Computed values

monoclinic Mn2Ti7 (space group C2/m, No. 12), (110) face, d_slab = 11.5 Å; r²SCAN-L; work function φ 3.5 eV
cubic CuMn4S8 (space group F-43m, No. 216), (001) face, d_slab = 4.6 Å; WC (remark: not the ground state); work function φ 5.4 eV